Computed values

Calculations on ClInS3Zr [#11] with r²SCAN+rVV10 (remark: or more) yield a maximum directional electron effective mass of 50 m_e. Calculations on Ca2GaSeBr5 [P3m1] with r²SCAN+rVV10 (remark: or more) yield a maximum directional electron effective mass of 50 m_e and an effective hole mass mh* along the direction of largest mass of 50 m_e.